DFT results

Compound, Space group, System, Functional, Remark, Result
"a rearranged form of bare β-Si3N4(0001), after replacing 2 N by 3 O at 1.3 places per nm²", -, 1.50 nm² cell, r²SCAN+rVV10, "a rebuilt layer, which a real surface needn't reach; from a provisional projection", "initial mean ICOHP of intact Si–N backbonds, surface Si later bonded to 1 added O -7.94 eV; mean ICOHP of the intact Si–N back bonds after modification, for surface Si bonded to 1 added O -8.07 eV"
reaction in which water breaks the Ge-H bond of aqueous Ge(OH)3-H, -, "in pure water, 3 extra waters treated explicitly, direct reaction without adduct formation, not the most favorable pathway found", r²SCAN-D4/SMD//B3LYP-D4, this method missed its lab check; ωB97M-V's barriers for Ge and SiGe are far above those from measured etch rates, Gibbs free energy barrier at 25 °C (largest rise from the reactants or any preceding minimum) 118.6 kJ/mol
tetragonal (P42/nmc) ZrO2 with Sr on 3.12% of the cation sites and compensating vacancies on 1.56% of the O sites, -, "clamped to the polar phase's (111) plane at -1% biaxial strain, in its own lowest orientation, one quasi-random Zr31SrO63 cell", GGA-PBEsol, not checked against measurements, minimum pseudocubic lattice parameter 5.081 Å; middle pseudocubic lattice parameter 5.081 Å; length of the longest pseudocubic cell edge 5.180 Å
decomposition of SiI2CH2CHCH2* into SiICH2CHCH2* and I* over Ni/Si-terminated NiSi(010) (lattice constants ordered b < a < c), -, -, harmonic transition-state theory on optB88-vdW//rev-vdW-DF2, the same calculation in rev-vdW-DF2 missed its lab check on barriers, "log10 of the forward rate coefficient in s⁻¹ at 200 °C 9.9; log10 of the forward rate coefficient in s⁻¹ at 300 °C 10.3; log10 of the forward rate coefficient in s⁻¹ at 400 °C 10.6; log10(k_rev/s⁻¹) at 300 °C, per site at unit coverages 8.1"
gas-phase reaction ZnMe(OiPr) → Zn(OiPr) + Me, -, -, a collision-limit estimate on ωB97M-V//PBE0-D3(BJ), not checked against measurements, upper bound on log10(k∞/s⁻¹) at 200 °C -17.4; upper bound on log10(k∞/s⁻¹) at 300 °C -11.2; upper bound on log10(k∞/s⁻¹) at 400 °C -6.9
melt-quenched amorphous InGaZnO4 (quench rate 270 K/ps), -, "In atom (bonded to 5 O at 2.07 to 2.36 Å), quenched sample no. 1, free of defects", LAK on r²SCAN geometries, "such values missed their lab check, which had only other elements; a learned potential made the glass; the sign means little, as η is near 1", ¹¹⁵In quadrupolar coupling constant C_Q -123 MHz
"dissociative electron ionisation of an isolated MoO(NH2)2 molecule giving neutral Mo(NH2)2, O⁺ and 2 outgoing electrons", -, -, r²SCAN-D4//ωB97X-D3(BJ), not checked against measurements; a ground state's spin is unsure, thermodynamic threshold energy at 0 K 20.25 eV
gaseous MoH2F2, -, name: difluorodihydridomolybdenum, ωB97X-D3(BJ), a ground state's spin is unsure, net atomic charge of molybdenum in the Hirshfeld scheme 0.74 e; q_Hirshfeld per H atom -0.11 e; q_Hirshfeld per F atom -0.25 e; unpaired spin population on molybdenum from Hirshfeld analysis 1.80; Hirshfeld ρs per H atom 0.02; Hirshfeld ρs per F atom 0.08
β-Ga2O3 (C2/m) with 8.33% W occupancy of the Ga sublattice (N_W = 3.2×10²¹ cm⁻³), -, "dopants: neutral and periodic, site neighbors: 6 O, lattice: undoped r2SCAN, site symmetry: m, SOC: off", r²SCAN, "the same calculation in HSE06 missed its lab check; dopant states pin the Fermi level, so the carrier count is an estimate", "rigid-band blue shift of the absorption edge of the undoped host at the same electron density 0.377 eV; m*_opt (undoped host, rigid bands, same electron concentration) 0.314 m0; bare plasma frequency ωp of the pristine host under rigid-band n-type doping to the same carrier density 0.835 eV"
pristine Co(0001), -, "tetrakis(dimethylamido)hafnium adsorbed on a full inhibitor layer of acetic acid (bound by AcOH → C2H3O2* + ½ H2; 6.8 per nm²), less one molecule per cell,, 1.47 nm² surface unit cell", r²SCAN+rVV10, "not checked against measurements; the inhibitors move aside, over an unknown barrier", ΔE_ads for the molecularly adsorbed state (negative = stable) -0.61 eV
monoclinic HfO2, -, "Ti incorporated on the Hf sublattice, net magnetization 1 μB (q = -1), 2 μB (q = -2)", r²SCAN, "from an extrapolated curve; such barriers missed their lab check, and real ones can be far lower", Marcus barrier for electron capture in charge state -1 0.10 eV
diamond cubic Si, Fd-3m, "Au on Si's site next to interstitial C, charge -2, spin 1/2, about Cs symmetry, nucleus: Si with 4 Si at 2.34 to 2.36 Å, 3.23 Å from the atom with the most spin, mean of 2 alike", DD-PBE0 on HSE06 geometries, another electronic state than HSE06's, atomic spin population (Voronoi partitioning) 0.007 electrons